HSE06-D3(BJ)//r²SCAN+rVV10 gives the reaction O-H* + AlEt3 → O-AlEt2* + C2H6 (first ligand exchange) on hydroxylated monoclinic HfO₂(-111) with 2.3 terminal and 2.3 bridging OH/nm² (lateral cell area of 1.31 nm²) (remark: not checked against measurements) a reactant adsorption energy (negative if bound) of -2.26 eV and an energy of reaction from isolated reactants to isolated products, at the best site identified of -3.70 eV. transition-state theory on ωB97M(2)//PBE0-D3(BJ) gives the gas-phase reaction SbH2(tBu) → SbH + isobutane (remark: not checked against measurements; the products need a change of spin) a lg(k∞/s⁻¹) at T = 200 °C of -6.5, a lg(k∞/s⁻¹) at T = 300 °C of -3.0 and a lg(k∞/s⁻¹) at T = 400 °C of -0.5. r²SCAN+rVV10 gives an adsorbed aluminum cluster of 6 atoms on graphene (lowest-energy structure found, unreacted with the surface) (remark: this method missed its lab check; a larger cell may hold a lower, longer shape; the program warned about an electronic state) a binding energy of one atom to the rest of the adsorbed cluster, relative to an isolated adatom (positive if bound) of 2.11 eV. ωB97M-V/SMD//B3LYP-D4 with 12 explicit outer waters predicts that the solution-phase equilibrium C₄H₄O₆²⁻ + [Mg(H₂O)₆]²⁺ ⇌ [Mg(C₄H₄O₆)(H₂O)₅]⁰ + H₂O (solvent: water) (ligand, in any protonation state: L-tartrate) (remark: this method missed its lab check; the method's mean absolute error on like measurements is 1.8 log units) has a base-10 logarithm of the binding constant K at 25 °C of 5.3 and a ΔG° of reaction at 25 °C of -30.0 kJ mol⁻¹. PBEsol gives La₂Ni₃ (Cmce, No. 64) (r²SCAN geometry, a < c < b setting) a mean Fermi velocity vF of 2.70 ×10⁵ m/s. CCSD(T)//ωB97X-D3(BJ) gives gaseous AlBr (name: aluminium monobromide) (remark: not checked against measurements) an EA (vertical) of 0.17 eV, an adiabatic electron affinity EA_ad of 0.28 eV and an anion vertical electron detachment energy (VEDE) of 0.38 eV. scalar-relativistic PBE0 predicts that the helium–ruthenium neutral-atom pair in isolation (lowest state found, impact parameter b = 0, vs. Ecm) (remark: not checked against measurements) has a r_min(E = 1 eV) of 1.699 Å, a r_min(E = 3 eV) of 1.336 Å, a r_min(E = 10 eV) of 1.086 Å, a r_min(E = 30 eV) of 0.863 Å, a r_min(E = 100 eV) of 0.626 Å and a r_min(E = 300 eV) of 0.4413 Å. r2SCAN gives Al-terminated C2/m CuAl(001) with one adsorbed N atom per cell (cut with its top layer 0.22 Å above the next (Al) layer, termination variant 1, 146 Å² surface cell, cell with β = 125°) (remark: the bare face reconstructs in this cell) a mean Al-N bond length at the interface with the substrate, added-atom bonds only of 1.94 Å. optB86b-vdW on r²SCAN geometries gives a Cr substitutional on Al in copper dialuminide (CuAl₂) (I4/mcm, No. 140) (remark: not checked against measurements) an E_sol(Cr), μ_Cr = E_bulk(Cr), μ_Al = E_bulk(Al) of 1.05 eV. PBEsol on r²SCAN geometries predicts that Ru on Si's site in TiSi2 (Fddd) (rich limits set by the pure elements or spontaneous vacancies, ignoring other compounds) (remark: not checked against measurements) has a Ru impurity formation energy in the Ti-rich limit, referenced to bulk Ru of 0.56 eV and a Ru impurity formation energy in the Si-rich limit, referenced to bulk Ru of 1.56 eV. r²SCAN+rVV10 predicts that the reaction W(CO)6 → W(CO)5* + CO at a full inhibitor layer of (dimethylamino)trimethylsilane (bound by SiMe3(NMe2) + H* → SiC3H9* + C2H7N; 2.7 per nm²), less one molecule per cell, on non-crystalline Al₂O₃ with 7.2 surface OH groups per square nanometer (slab cell with a surface area of 1.11 nm²) (remark: one patch of a glass that a learned potential made; the slab has a lower form) has a q_Bader of the reacting O atom at the transition state of -1.38 e, a q_Bader of the reacting W atom at the transition state of 1.68 e and a q_Bader of the reacting C atom at the transition state of 1.09 e. r²SCAN+rVV10 gives HfO₂ in the tetragonal P42/nmc structure with Ca replacing 3.12% of the cations, charge-balanced by vacancies on 1.56% of the O sites (in-plane lattice fixed to the polar phase's (001) plane at -2% biaxial strain, most stable orientation of this phase, one Hf₃₁CaO₆₃ special quasirandom structure) (remark: not checked against measurements) a short lattice constant of the pseudocubic cell of 4.921 Å, an intermediate pseudocubic lattice constant of 5.101 Å and a longest edge of the pseudocubic cell of 5.131 Å. HSE06 (relaxed in HSE06) gives N on O's site in amorphous In-Ga-Zn oxide (In:Ga:Zn = 4:1:1) (at an O site originally bonded to In at 2.08 Å, In at 2.12 Å, In at 2.13 Å, Fermi level at the conduction band minimum, against ½N2 and ½O2) (remark: a learned potential made the glass; not checked against measurements, and a related check on crystals missed; one site in one model) an energy of formation for charge state 0 of 4.40 eV and an energy of formation for charge state -1 of 4.84 eV. PBEsol + Boltzmann transport with a constant mean free path predicts that L12 LaPd₃ (at the r2SCAN equilibrium geometry) (remark: not checked against measurements) has a relative resistivity change in a transverse magnetic field (orbital effect, averaged over three axes, B times mean free path of 100 T nm) of 0.18 %, a relative resistivity change in a transverse magnetic field (orbital effect, averaged over three axes, B times mean free path of 1000 T nm) of 12 %, an orbital LMR at B × MFP = 100 T nm (mean of three axes) of 0.24 % and an orbital LMR at B × MFP = 1000 T nm (mean of three axes) of 14 %. HSE06 on r²SCAN geometries gives an In atom (neighbours O at 2.04, 2.09, 2.11, 2.28 and 2.45 Å; nearest metal Ga at 2.90 Å; 3.59 Å from the defect) at an O vacancy (charge +1; the missing O was bonded to 1 In, 1 Ga and 1 Zn; nearest metals Ga at 2.1 Å, In at 2.1 Å, Zn at 2.5 Å, Zn at 3.2 Å and Ga at 3.4 Å) in a-InGaZnO (In:Ga:Zn = 1:3:6) (remark: not checked against measurements; a learned potential made the glass; this method's Ga and In couplings were 30 to 70% too small in two measured radicals; the isotropic part lacks core polarization; this form is never the stable one in HSE06) a ¹¹⁵In Fermi contact hyperfine coupling of 64.9 MHz, an A_min(¹¹⁵In) (hyperfine principal value of smallest magnitude) of 63.8 MHz, a middle eigenvalue of the In-115 hyperfine matrix (ordered by magnitude) of 63.9 MHz and a strongest principal hyperfine coupling to the indium-115 nucleus of 67.0 MHz. PBEsol gives random substitution of titanium by aluminum in titanium (Ti) (P6₃/mmc, No. 194) (defect-to-lattice-site ratio 6.2:100) a typical Al–Al NN distance of 3.83 Å, a typical nearest-neighbor distance from Al to Ti of 2.81 Å and a typical Ti–Ti NN distance of 2.81 Å. RPBE gives Al vacancy in Cu3Al (Pmmn) (with the a axis shorter than b) (remark: not checked against measurements; its lowest form is Cu vacancy plus Cu on Al's site) an E_bind (positive if bound) for Cu vacancy and Cu on Al's site of 0.01 eV. scalar-relativistic r²SCAN predicts that the lithium–xenon neutral-atom pair in isolation (lowest state found, impact parameter b = 0, vs. Ecm) (remark: not checked against measurements) has a r_min(E = 1 eV) of 2.155 Å, a r_min(E = 3 eV) of 1.830 Å, a r_min(E = 10 eV) of 1.476 Å, a r_min(E = 30 eV) of 1.136 Å, a r_min(E = 100 eV) of 0.794 Å and a r_min(E = 300 eV) of 0.555 Å. LAK on r²SCAN geometries predicts that an In atom (bonded to 5 O at 2.10 to 2.24 Å) in amorphous In-Ga-O with In:Ga = 3:1 (pristine, quenched model 2) (remark: such values missed their lab check, which had only other elements; a learned potential made the glass) has a nuclear quadrupole interaction constant C_Q(¹¹⁵In) of 266 MHz. vdW-DF2 predicts that H₂S on TiN(111) with surface NH groups at full coverage in the next nitrogen lattice positions (molecularly adsorbed at 1.08 per nm²) (remark: not checked against measurements; an idealized termination) has a ΔE_ads (negative means binding) of -0.21 eV. ωB97M-V//r²SCAN+rVV10 predicts that bis(ethylcyclopentadienyl)ruthenium adsorbed on a full inhibitor layer of (diethylamino)trimethylsilane (bound by SiMe3(NEt2) + H* → SiC3H9* + C4H11N; 2.8 per nm²), less one molecule per cell, on non-crystalline SiO₂ with 4.1 surface OH groups per square nanometer (slab cell with a surface area of 1.45 nm²) (remark: not checked against measurements; one patch of a glass that a learned potential made; the slab has a lower form) has an adsorption energy for molecular (undissociated) adsorption, negative if favorable of -0.94 eV. PBE0-D3(BJ)//ωB97X-D3(BJ) gives the gas-phase ligand exchange IrCl3 + Al(CH3)3 → Ir(CH3)Cl2 + Al(CH3)2Cl (remark: not checked against measurements; strong spin-orbit coupling is left out) an enthalpy change from reactants to products at 298 K of -162.0 kJ mol⁻¹. rev-vdW-DF2 gives epitaxial Zn strained to the in-plane lattice of Au(110) (remark: the same calculation in r2SCAN+rVV10 missed its lab check on wetting; includes a change of the substrate itself; a form with a torn or sheared substrate is lower) a formation energy per atom of monolayer 1 relative to the unstrained bulk metal (negative = wetting) of -0.55 eV, a change in surface energy on adding the first monolayer, relative to the bulk metal of -0.72 J/m2, a −E_ads per atom for the first monolayer, relative to free atoms (positive = bound) of 1.65 eV and an energy change per atom on swapping the first monolayer with the substrate's outermost layer of 0.03 eV. HSE06 ΔSCF on r²SCAN geometries predicts that a Ga vacancy in CuAu-I ordered In₀.₅Ga₀.₅As (In and Ga in alternate (001) planes (the real alloy is mostly random), charge -3, atom: As with 1 Ga at 2.43 Å and 2 In at 2.60 Å, 2.2 Å from the defect) (remark: such values missed their lab check; one k-point can split like atoms by about 0.3 eV) has an As 3d BE shift vs. pristine crystal of -1.20 eV. PBEsol on rescaled r²SCAN geometries gives a free-standing (010) nanofilm (thickness 0.67 nm) of nickel monosilicide (NiSi) (Pnma, No. 62) (4 layers of atoms, upper face decorated with ordered fluorine adatoms at an areal density of 3.5 nm⁻²) (remark: not checked against measurements) an adsorption energy per F atom relative to ½ F₂ (negative = bound, no ZPE) of -4.21 eV. LC-ωPBE-D3(BJ)/SMD//B3LYP-D4 gives the aqueous cleavage of the Ti-N bond of Ti(NH2)3-NHTi(NH2)3 (a cluster model of a nitrogen-rich nitride of Ti) by HF (1 M etchant, 3 more waters treated explicitly, bond from the metal to the incoming group forms first) (remark: this method missed its lab check; the change with temperature is unreliable; the metal has fewer neighbors than in many solids, so may react far more easily than its film; the metal may hold too few waters; ωB97M-V's barriers on metals are below measured ones; forms with a further bridge, which can be much lower, were left out) a log10 of the Eyring rate constant per bond (s⁻¹) at 80 °C and 1 M etchant of 5.6. r2SCAN predicts that a free-standing 2.99 nm thick (0001) film of Ru (P63/mmc) (14 atomic layers, with 7.9 O atoms/nm² adsorbed in an ordered layer on the top face) (remark: this method missed its lab check on elements' work functions) has an electron work function W, mean of the top and bottom sides of 5.35 eV. PBE0-D3(BJ)/SMD//B3LYP-D4 gives the aqueous cleavage of the Mo-O bond of MoO2(OH)-OMoO2OH (a cluster model of MoO3) by acid hydrolysis with H3O⁺ (3 further explicit waters, etchant at 1 mol/L, hydrolysis) (remark: this method missed its lab check; the change with temperature is unreliable; rough, as its top isn't a saddle; probably too high, as the hydronium must stay beside the bond; the metal has fewer neighbors than in many solids, so may react far more easily than its film; the metal may hold too few waters; ωB97M-V's barriers on metals are below measured ones; forms with a further bridge, which can be much lower, were left out) a log10 of the Eyring rate constant per bond (s⁻¹) at 80 °C and 1 M etchant of 3.8 and a log10 of the Eyring rate constant per bond (s⁻¹) at 160 °C and 1 M etchant of 3.4. HSE06+rVV10 on r²SCAN+rVV10 geometries gives single K atom on freestanding h-BN monolayer with a 21.8° tilt grain boundary of pentagon-heptagon (5-7) pairs containing B-B bonds (remark: not checked against measurements) an Ea for penetration of the sheet from above, from the landing site of 8.51 eV and a penetration barrier from below, relative to the landing site of 8.42 eV. transition-state theory on HSE06-D3(BJ)//r²SCAN+rVV10 predicts that the reaction [C4H11O3P]* + Ru(tmm)(CO)3 → [C4H11O3P]Ru(tmm)(CO)2* + CO (Ru(tmm)(CO)3 = tricarbonyl(trimethylenemethane)ruthenium) at a full inhibitor layer of butylphosphonic acid (bound by BuPO3H2 + OH* → PC4H10O3* + H2O; 3.4 per nm²) on amorphous TiO2 with 4.1 OH per nm² (1.46 nm² cell, gas at 10 Pa) (remark: not checked against measurements; one patch of a glass that a learned potential made; the separated products may be too high; with estimated vibrations) has an Arrhenius activation energy of the gaseous product's desorption step, 250 °C of 0.20 eV and a log10 of the rate coefficient for desorption of the gaseous product in s⁻¹ at 250 °C of 12.4. ωB97M-V/SMD//B3LYP-D4 with 12 explicit outer waters and a learned potential's vibrations gives the aqueous conversion of [Bi(C2H3N3)(H2O)7]³⁺ (dodecahedral, singlet, ligand bound by 1 ring N, protonated at ring N) to [Bi(C2H3N3)(H2O)8]³⁺ (capped square antiprismatic, singlet, ligand bound by 1 ring N, protonated at ring N) (balanced by liquid water; ligand, in any protonation state: 1,2,4-triazole) (remark: not checked against measurements; unsure by about 10 kJ/mol) a standard Gibbs free energy change at 25 °C of 11.0 kJ mol⁻¹. r²SCAN on r²SCAN+rVV10 geometries predicts that a C atom (bonded to 3 H and Al; one of 2 alike) of intact adsorbed AlHMe2 on β-Si₃N₄(0001) slab terminated by 6.0 NH₂ and 6.0 NH per square nanometer of surface (coverage = 0.67/nm2) has a ground-state partial charge on C from Bader analysis of -0.68 e, a final-state partial charge on C from Bader analysis, including the charge of the core hole of -1.34 e, an adsorbate's uptake of Bader electrons in response to core ionisation (overstates the charge transfer) of 0.08 and a spread of the C 1s initial-state shifts across like atoms (highest minus lowest) of 0.08 eV.